Au7AgIn2Sb2 in C2/m, P substituting for Sb, 1 in 4 / GAM / DOS within ~0.4 eV of E_F: 0.407 states/eV per atom
Sc6PtSn2 in P31m, neutral Sc vacancy (13-fold site), 27-atom cell / HSE / DOS within ~0.4 eV of E_F: 0.726 states/eV per atom
tetragonal Au2Nb3 in I4/mmm / r²SCAN / DOS within ~0.4 eV of E_F: 0.618 states/eV per atom
cubic Ni3Si in Pm-3m, point defect Pd_Si, 1 in 8 / r²SCAN+rVV10 / DOS within ~0.4 eV of E_F: 0.750 states/eV per atom / spin polarization ratio near the Fermi energy: -28.09 % / total magnetic moment per cell: 3.918 μ_B / maximum local spin moment: 0.188 μ_B